Simulation summary

Crystal  Symmetry  System  Theory  Remark  Result
alpha-quartz SiO2  P3221  Ge on Si's site next to a vacancy of O, charge +1, spin 1/2, about C1 symmetry, nucleus: Si with 4 O at 1.61 to 1.62 Å, 3.2 Å from the atom with the most spin  PBEsol on HSE06 geometries  this charge is never the stable one; the isotropic part lacks core polarization  isotropic HFCC of ²⁹Si -27.4 MHz; ²⁹Si dipolar hyperfine coupling T (A∥ = a_iso + 2T) -2.29 MHz
gas-phase reaction In(Me-amd) + H2O → In(OH) + HMe-amd  -  Me-amd: N,N'-dimethylacetamidinato  transition-state theory on ωB97M-V//PBE0-D3(BJ)  not checked against measurements; the saddle lies below the separated products; the reactants first form a complex; the barrier from the reactants' complex may be much higher  log10(k_obs/s⁻¹) under pseudo-first-order conditions, 100 Pa co-reactant, 200 °C 4.1; log10(k_obs/s⁻¹) under pseudo-first-order conditions, 100 Pa co-reactant, 300 °C 3.8; log10(k_obs/s⁻¹) under pseudo-first-order conditions, 100 Pa co-reactant, 400 °C 3.5
vacancy-compensated Ba-doped ZrO2 (monoclinic, P21/c) with 3.12% Ba on cation sites and 1.56% vacancies on O sites  -  lattice-matched to the polar phase's (111) plane under +2% biaxial strain, own minimum-energy orientation, cation disorder from a single Zr31BaO63 SQS  DFT (LDA)  not checked against measurements  energy difference from the polar Pca2_1 film, E − E_film(Pca2_1) -10.2 meV per formula unit
the gas-phase ion-pair formation e⁻ + GeF → Ge⁺ + F⁻ + e⁻  -  -  r2SCAN-D4//ωB97X-D3(BJ)  not checked against measurements  thermodynamic energy threshold E_thr at 0 K 10.00 eV